Calculated properties

formula & symmetry & theory & result \\
\hline
Ce₂SnBr₈ (cerium tin bromide) & C2/m, No. 12 & r2SCAN+rVV10 & n(Ce 5d) per atom summed over filled states 1.6; n(Ce 4f) per atom summed over filled states 1.2; occupied Ce 4f band centre relative to the VBM -0.24 eV; n(Sn 5s) per atom summed over filled states 2.0; occupied Sn 5s band centre relative to the VBM -5.41 eV; n(Sn 5p) per atom summed over filled states 1.4 \\
LaNi₄ZnGa₂ intermetallic & R3̄m, No. 166 & DFT (r2SCAN) & n(La 5d) per atom summed over filled states 2.3; occupied La 5d band centre relative to E_F -2.02 eV; n(La 4f) per atom summed over filled states 0.2; occupied La 4f band centre relative to E_F -1.44 eV; n(Ni 3d) per atom summed over filled states 8.9; occupied Ni 3d band centre relative to E_F -1.95 eV \\